Simulation summary

- orthorhombic ZrPdSb (Pnma, No. 62): r2SCAN, with independent particles Im(ñ) of the film at 248 nm 2.00, Re(ñ) of the film at 248 nm 2.17
- monoclinic Fe₅SiO₈ (P2₁/c, No. 14): r2SCAN+U with the gap of HSE06, with independent particles Im(ñ) of the film at 248 nm 0.60, Re(ñ) of the film at 248 nm 2.14